DFT results

Q: What does PET-OMat-S (machine-learned potential) give for MoVF6Cl2 (Fm-3m, #225) (remark: not the ground state)?
A: The volume is 14.2 A^3/atom.

Q: What does PBEsol give for VTaNbC3 (P-3m1, #164) (P-3m1 order with 0% unlike pairs)?
A: The volume is 10.3 A^3/atom.

Q: What does r2SCAN give for a freestanding sheet of NbWReS6 (remark: doubtful)?
A: The electron effective mass is 0.87 m_e.

Task: estimate the PBE+D3(BJ) result for LiCuBr2 (P-4m2, #115).
Answer: crystallographic density Dx 4.369 g cm⁻³, avg. NN distance rNN 2.483 Å, lattice parameter along the a axis 4.127 Å, c 5.139 Å and mean distance between the lithium site and the 8 closest atoms 2.701 Å